Computed values

Compound & Space group & System & Theory & Remark & Result \\
\hline
silicon-I & - & cobalt interstitial, in the lowest-lying minimum on its diffusion path & HSE06 & the same calculation in r2SCAN missed its lab check & elastic dipole P at charge +1, Fermi level at the valence band maximum, with Pij = P δij (positive for expansion of the host) 2.7 eV \\
B2 ruthenium aluminide & Pm3̄m, no. 221 & scandium-for-aluminum substitution & RPBE & not checked against measurements & principal value of the isotropic elastic dipole tensor, P (positive = expansive) 7.8 eV \\
fcc platinum & - & nitrogen interstitial, in the lowest-lying minimum on its diffusion path & PBEsol & this method missed its lab check & principal value of the isotropic elastic dipole tensor, P (positive = expansive) 19.4 eV \\
rock-salt titanium nitride & Fm3̄m, no. 225 & scandium-for-titanium substitution & r2SCAN & not checked against measurements & principal value of the isotropic elastic dipole tensor, P (positive = expansive) 5.8 eV \\